Calculated properties

At the HSE06 level, cubic Co4HfGa3 [Im-3m, #229] (remark: doubtful) shows an energy of mixing from CoGa and CoHf in the Pm-3m structure of -32.38 meV/atom.